Computed values

At the LAK + Boltzmann transport level, C54 TiSi2(001) roughened by a compact island of about half a monolayer of its own atoms (157 Å² surface cell, with a the shortest axis and c the longest) (remark: the same calculation in r2SCAN missed its lab check on pure metals; the bare face reconstructs in this cell) shows a 1 - p (0 for a specular surface) of 0.753, a direction-averaged (ρ − ρ<sub>bulk</sub>)·d per surface of a thick film of 12.32 μΩ cm nm, a surface-scattering contribution to the resistivity–thickness product per surface, thick-film limit, current along [100] of 13.33 μΩ cm nm and a surface-scattering contribution to the resistivity–thickness product per surface, thick-film limit, current along [010] of 11.29 μΩ cm nm.
According to rev-vdW-DF2, CCHC adsorbed on the Rh(111) surface precovered with 4.0 × 10^14 C atoms/cm² (in-plane cell area 1.01 nm²) (remark: the layer rearranges into a higher form than its reference, and a lower one may exist) has a closest C(ads)–Rh(surf) contact of 1.94 Å, a r(C–C) within the adsorbate of 1.44 Å and a d(C–H) in the adsorbate of 1.09 Å.
At the a collision-limit estimate on ωB97M-V//PBE0-D3(BJ) with Lindemann falloff level, the gas-phase reaction Ru(cymene)(tmm) → Ru(tmm) + cymene (cymene: p-cymene, tmm: trimethylenemethane) (remark: not checked against measurements; unsure, as CCSD(T) disagrees) shows a log10 of the upper limit to the rate constant in s⁻¹ at 300 °C in 100 Pa of N<sub>2</sub> of -6.8.
At the scalar-relativistic CCSD(T) level, the Tc + Sb system (two neutral atoms in free space) (lowest state found, impact parameter b = 0, vs. E<sub>cm</sub>) (remark: not checked against measurements; less sure, as one determinant describes the pair poorly) shows a classical turning point at 30 eV of 1.511 Å.
At the rev-vdW-DF2//r2SCAN+rVV10 level, the reaction acetone → C3H5O* + H* (as an enolate) on amorphous Al2O3 with 7.2 OH per nm² (1.11 nm² cell) (remark: r2SCAN+rVV10 missed its lab check on barriers; a lower path may exist; includes a surface proton's move; one patch of a glass that a learned potential made; other bonds change too; the slab has a lower form) shows a surface reaction barrier starting from the adsorbed state of 1.09 eV.
At the B2GP-PLYP-D3(BJ)//ωB97X-D3(BJ) level, the gas-phase dissociation BH2(CF3) → BH2 + CF3 (remark: not checked against measurements) shows a BDE(0 K) of 4.31 eV.
According to HSE06 on r2SCAN geometries, a Ga atom (bonded to 5 O; to 4 O without the defect; 3.61 Å from the defect) at interstitial H (charge -1; as H on metal; nearest metals In at 1.9 Å, In at 2.3 Å, In at 2.7 Å, In at 3.2 Å and Ga at 3.4 Å) in a-InGaO (In:Ga = 1:1) (remark: such values missed their lab check; a learned potential made the glass; usually not the lowest form at this charge) has a ⁷¹Ga quadrupolar coupling constant C_Q of 23.5 MHz.
According to r2SCAN+rVV10, a C atom (in C2H6Ga; bonded to 3 H and Ga; C-Ga 1.97 Å) of reacted GaMe3 (split into C2H6Ga (on O) and CH3 (on Ga)) on InGaZnO<sub>4</sub> (amorphous, bare surface) (surface coverage 0.86 nm⁻²) (remark: one small patch, and a learned potential made the glass; other products may be lower) has a min. C-H bond distance of 1.09 Å, a distance from C to its farthest bonded H neighbor of 1.10 Å and a height along the surface normal, measured from the adsorbate-free slab's topmost heavy atom of 0.7 Å.
According to r2SCAN-D4/SMD//B3LYP-D4, the conversion of CH<sub>3</sub>C(O)OOH and Si(OH)(NH<sub>2</sub>)(SiH<sub>3</sub>)<sub>2</sub> to CH<sub>3</sub>COOH and Si(OH)(NH<sub>2</sub>)(SiH<sub>3</sub>)(OSiH<sub>3</sub>) in an aqueous medium (1 mol dm⁻³ in pure water, undissociated forms, no explicit solvent) (remark: checked against only a few measurements) has a Gibbs free energy of reaction at 25 °C of -523.5 kJ/mol.
According to r2SCAN-D4//ωB97X-D3(BJ), the NbCl<sub>2</sub> + F⁺ + 2e⁻ channel in the electron ionization of gas-phase NbFCl<sub>2</sub> (remark: not checked against measurements) has a thermodynamic threshold (T = 0 K) of 23.41 eV.
According to ωB97X-D3(BJ), gaseous InMe(CF3) (name: methyl(trifluoromethyl)indium) has a min. In-C distance (centre to ligand) of 2.175 Å, a longest centre–ligand distance r<sub>max</sub>(In–C) of 2.262 Å and a ∠C–In–C of 113 degrees.
According to r2SCAN+rVV10, Er-doped rutile TiO<sub>2</sub> with 2 Er replacing Ti and 1 O vacancy per 8 formula units (lowest-energy configuration found, zero stress, space group Imm2) (remark: not checked against measurements) has a CN_eff(Er) of 5.9, a largest erbium shift from the ideal position of 0.14 Å and a largest oxygen shift from the ideal position of 0.24 Å.
At the HSEsol level, the point defect Sn<sub>Zn</sub> in wurtzite zinc oxide (energetically preferred configuration in each charge state) (remark: unreliable, as a carrier is only weakly bound; not checked against measurements) shows a lowest diagonal component of the elastic dipole tensor in its principal axes, for charge state +1 and a Fermi level at the valence band edge (positive if it swells the crystal) of 11.0 eV, an elastic dipole P<sub>mid</sub> (intermediate eigenvalue, positive for outward expansion of the crystal), charge +1, E<sub>F</sub> = VBM of 12.8 eV and a P<sub>max</sub>(q = +1, E<sub>F</sub> = E<sub>VBM</sub>), largest eigenvalue of the elastic dipole tensor (positive = expansion) of 12.8 eV.
According to r2SCAN+rVV10, Zn_Mo defect in a free-standing 2H-MoTe<sub>2</sub> monolayer (remark: such values missed their lab check) has a trap level E<sub>t</sub> − E<sub>v</sub> (0/+1) of 0.08 eV, a trap depth E<sub>c</sub> − E<sub>t</sub> (0/+1) of 1.09 eV, a vacuum-aligned ε(+1/0) of -4.99 eV, a trap level E<sub>t</sub> − E<sub>v</sub> (-1/0) of 0.68 eV, a trap depth E<sub>c</sub> − E<sub>t</sub> (-1/0) of 0.49 eV and a vacuum-aligned ε(0/-1) of -4.39 eV.
According to rev-vdW-DF2//r2SCAN+rVV10, the reaction HF(g) → HF(surface, split or whole) on restructured amorphous SiO<sub>2</sub> surface bearing OH groups following uptake of 2.8 HF per nm² (surface area of 1.45 nm² per cell) (remark: not checked against measurements; a rebuilt layer, which a real surface needn't reach; one patch of a glass that a learned potential made) has an average reaction energy from zero to this coverage of -0.90 eV and a mean energy of reaction for raising the coverage from 1.4 per nm² to this value of -0.85 eV.
According to rev-vdW-DF2, the band of the bend of SiH bonded to two Cl and Ge (the lower in wavenumber of 2 such; one mode per cell) at the reacting site after the step SiH2Cl2(g) → SiHCl2* + H* (at two bonded surface atoms (bare Ge and bare Ge)) on Si(110) covered with hydrogen except at the reacting site (in-plane cell area of 1.3 nm²) (remark: not checked against measurements; the product may have lower forms) has an absolute IR intensity A per cell (E-field perpendicular to the surface) of 63 km/mol.
At the DFT-HSE06 level, Ni on W's site in 2H-WSe2 (space group P63/mmc) (remark: less sure for a partly filled d or f shell; a charge may not be stable; this method missed its lab check) shows a trap level E<sub>t</sub> − E<sub>v</sub> (0/+1) of 0.06 eV, a trap depth E<sub>c</sub> − E<sub>t</sub> (0/+1) of 1.46 eV, a trap level E<sub>t</sub> − E<sub>v</sub> (-2/-1) of 1.29 eV and a trap depth E<sub>c</sub> − E<sub>t</sub> (-2/-1) of 0.22 eV.
According to ωB97M-V/SMD//B3LYP-D4, the first intermediate in the aqueous cleavage of the Si-O bond of Si(OSiH3)(OH)2-OSiH3 (a cluster model of SiO2) by water (helped by H3PO4) (3 further explicit waters, etchant at 1 mol/L, associative path; at this point: adduct) has a Si-O WBO (bond to leaving group) of 0.60, an IAO-derived charge of the silicon center of 1.87 e and an IAO-derived partial atomic charge on the O being displaced of -1.02 e.
According to ωB97X-D3(BJ), gaseous WCl5(SH)⁻ (doublet, anion of: pentachloro(sulfanyl)tungsten) has a min. W-Cl distance (centre to ligand) of 2.320 Å, a longest centre–ligand distance r<sub>max</sub>(W–Cl) of 2.386 Å, a d(W–S) of 2.334 Å, a θ<sub>min</sub>(Cl–W–Cl) of 86 degrees, a widest angle at tungsten between two W–Cl bonds of 176 degrees and a smallest angle subtended at tungsten by its chlorine and sulfur neighbours of 86 degrees.
According to r2SCAN+rVV10, 4-atom Al nanocluster on adsorbate-free beta-Si<sub>3</sub>N<sub>4</sub>(0001) (lowest-energy non-flat-lying structure) (remark: the surface is metastable, as it has a lower form) has a smallest Al-Al separation within the cluster of 2.45 Å, a closest contact with a surface N atom of 1.82 Å, a net spin magnetization of the cluster by Hirshfeld partitioning of 0.0 μ_B and an E<sub>adh</sub> (vs. isolated cluster at its as-adsorbed geometry, positive if bound) of 11.40 eV.
At the rev-vdW-DF2//r2SCAN+rVV10 level, bis(ethylcyclopentadienyl)ruthenium adsorbed on a full inhibitor layer of trimethylamine (bound by NMe3 → C3H8N* + ½ H2; 3.2 per nm²), less one molecule per cell, on clean Ru(0001) (A = 1.57 nm² per cell) (remark: not checked against measurements) shows a molecular adsorption energy, E(surface + molecule) − E(surface) − E(molecule) of -0.82 eV.
According to HSE06 ΔSCF on r2SCAN+rVV10 geometries, an O atom (bonded to N, and to Hf of the surface) of intact adsorbed N2O on hydroxylated (-111) surface of monoclinic HfO<sub>2</sub> with 2.3 terminal and 2.3 bridging OH groups per nm² (surface coverage 0.76 nm⁻²) (remark: its lab check passed, but had no case like this; less sure, as electrons probably drifted into a level that the hole pulls down) has an O 1s core-level binding energy (CLBE, from the surface's pre-adsorption vacuum level, aligned to one measured peak) of 540.71 eV and an O 1s core-level shift with respect to the substrate line of 5.52 eV.
According to ωB97X-D3(BJ), PtCl2(CO) + N2O → PtOCl2(CO) + N2 (O transfer, gas phase) has a Pt Hirshfeld charge (first reactant) of 0.41 e, a reacting N-O bond distance in reactant 2 of 1.18 Å, a Mayer bond order (MBO) of the reactive N–O bond in the second reactant of 1.74 and a Hirshfeld atomic charge of N at the reaction center in reactant 2 of 0.22 e.
According to HISS, interstitial H in amorphous In-Zn oxide (In:Zn = 2:1) (168-atom sample no. 2, Fermi level at the conduction band minimum, against ½H2) (remark: a learned potential made the glass; not checked against measurements) has a ΔE<sub>f</sub> of the most stable configuration among the sites, q = +1 of -1.45 eV and a formation energy E<sub>f</sub> at the most favorable site for charge -1, with the -1 state restricted to the hydride of 0.44 eV.
At the r2SCAN+rVV10//rev-vdW-DF2 level, the reaction Ru(Me-amd)(CO)2* → Ru(CO)2* + Me-amd* on Al-terminated RuAl(100) (Me-amd: N,N'-dimethylacetamidinate) (remark: this method puts whole depositions too far uphill) shows an energy change of the surface reaction, each species adsorbed on its own of -0.43 eV.
At the r2SCAN+rVV10 level, the reaction Si-CH3 + HCl → Si-Cl + CH4 of one molecule with one Si-CH3 bond in organosilica glass (SiCOH) with equimolar CH3 and Si (model composition Si<sub>22</sub>C<sub>22</sub>O<sub>33</sub>H<sub>66</sub>) (at one 1.85 Å bond picked for a low product, with the attacked Si bonded to 2 O and 2 C, and the leaving C to 3 H and 1 Si at angles of 110°, 111° and 112° to the bond, with the molecule beside it, before it reacts) (remark: the glass is a bond-switching model) shows an interatomic distance from the attacked Si center to the leaving-group C of 1.86 Å, an internuclear distance r between the attacked silicon and the chlorine of the attacking molecule of 3.94 Å, a Cl(molecule)–H(transferred) distance of 1.28 Å and a C···H distance (leaving atom to transferred atom) of 2.82 Å.
According to optB88-vdW//rev-vdW-DF2, the reaction COOH* → CO* + OH* on Mo/Si-terminated tetragonal MoSi2(110) (remark: not checked against measurements) has an energy change of the surface reaction, each species adsorbed on its own of -1.29 eV.
At the DFT-r2SCAN level, an unsupported nanowire of diameter 0.47 nm with its axis along [111], made of Ag (silver) (space group Fm-3m, #225) (7-atom repeat unit) (remark: magnetic here, unlike the bulk, perhaps spuriously) shows a mean bond-length relaxation (d<sub>relaxed</sub> − d<sub>ideal</sub>)/d<sub>ideal</sub> from the ideal cut of -3.1 % and a greatest width of the nanowire between atomic centres of 3.2 Å.
According to rev-vdW-DF2, orthorhombic dicobalt phosphide (remark: a lower electronic state may exist) has an energy difference E(P-62m) − E(this phase) of 0.024 eV/atom.
According to r2SCAN+rVV10//rev-vdW-DF2, Sc(C<sub>2</sub>H<sub>4</sub>)Cl<sub>2</sub> on the Al/Sc-terminated (111) surface of Al<sub>3</sub>Sc (remark: the same calculation in rev-vdW-DF2 missed its lab check) has a ΔE<sub>f</sub> [Sc(s), CH<sub>4</sub>(g), HCl(g), H<sub>2</sub>(g) reference] of -3.54 eV.
According to r2SCAN-D4//PBE0-D3(BJ), the gas-phase reaction SiH3I → SiHI + H2 (remark: the same calculation in ωB97M-V missed its lab check on main-group barriers) has a ΔH‡_298 (single step) of 230.1 kJ/mol.
At the ωB97X-D3(BJ) level, gaseous WH2Cl⁺ (triplet, cation of: chlorodihydridotungsten) shows a zero-point energy E<sub>ZP</sub> of 0.376 eV.